Computed values

GeSSe in I212121 by PBEsol (remark: doubtful) -> m_h* (harmonic average over directions) 0.483 m_e
GaAlIn2Te3Se in Cm by r2SCAN (remark: doubtful) -> m_h* (harmonic average over directions) 0.432 m_e
Be4SeTe3 in P-4m2 by mBEEF -> m_h* (harmonic average over directions) 0.327 m_e
Mg2CaBaSr2P2As2 in Cm by AK13 -> m_h* (harmonic average over directions) 0.801 m_e
Ti3ZrS8 in P1 by mBJ -> m_h* (harmonic average over directions) 0.883 m_e
Ca4AsSe2Cl in I4/mmm by r2SCAN+D3(BJ) (remark: doubtful) -> m_h* (harmonic average over directions) 0.591 m_e
K2Na2SSe in P4mm by PBEsol (remark: doubtful: two programs disagree under PBEsol) -> m_h* (harmonic average over directions) 1.815 m_e
Ga2Y2ScN5 in R3m by r2SCAN+D3(BJ) (remark: doubtful) -> m_h* (harmonic average over directions) 4.848 m_e
Zr2Mg2SrO7 in Imm2 by PBEsol+U -> m_h* (harmonic average over directions) 1.611 m_e
ZnPb4S4Se in R3m by PBEsol -> m_h* (harmonic average over directions) 0.685 m_e
Al7As2Sb5 in R3m by MS-B86bl -> m_h* (harmonic average over directions) 0.235 m_e
SnPb3STe3 in R3m by MS2 -> m_h* (harmonic average over directions) 0.118 m_e
Al2ScN3 in Imm2 by mTASK -> m_h* (harmonic average over directions) 2.110 m_e
Ba3AsBr3 in Pm-3m by r2SCAN -> m_h* (harmonic average over directions) 0.381 m_e
CsBiIn2Br6 in R3 by r2SCAN -> m_h* (harmonic average over directions) 0.878 m_e
Br2ICl in C2/m by TASK -> m_h* (harmonic average over directions) 1.487 m_e
SnBe2GeP4 in I-4 by r2SCAN -> m_h* (harmonic average over directions) 0.253 m_e
Na3Ba2CaP2Bi in Amm2 by AM05 -> m_h* (harmonic average over directions) 0.281 m_e
TePI in P3m1 by rVV10 -> m_h* (harmonic average over directions) 0.350 m_e, polycrystalline shear modulus in the Voigt-Reuss-Hill approximation 17.38 GPa, Hill-averaged Young's modulus 43.79 GPa, stiffness matrix element C11 73.26 GPa, stiffness matrix element C12 20.30 GPa
HgZn4S3Se2 in R3m by PBEsol (remark: doubtful: the gap is so narrow that the bands may be inverted) -> m_h* (harmonic average over directions) 0.188 m_e
Rb3KBr2Cl2F4 in Amm2 by r2SCAN (remark: doubtful) -> m_h* (harmonic average over directions) 2.689 m_e
HfPtS3Te in P3m1 by v2-sregTM -> m_h* (harmonic average over directions) 1.597 m_e
LuBa2O3Cl in P4/nmm by r2SCAN -> m_h* (harmonic average over directions) 1.511 m_e
LuRb3Br5Cl in P1 by r2SCAN+D4 (remark: doubtful) -> m_h* (harmonic average over directions) 2.555 m_e